DFT results

LDA gives orthorhombic HfZr₃O₈ (space group Immm) (remark: doubtful) an electron band mass of 0.85 m₀.